First-principles data

fluorinated m-HfO2(-111) at a coverage of 18.3 F atoms nm⁻², C atom (bonded to H and 2 C; one of 5 alike) of intact adsorbed aniline, adsorbed at an areal density of 0.76/nm² by r2SCAN+rVV10 (remark: the surface is metastable, as it has a lower form; a bond of the surface opens) -> bond distance R(C–H) 1.08 Å, C–C bond length 1.39 Å, height h above the top non-H atom of the adsorbate-free slab 1.4 Å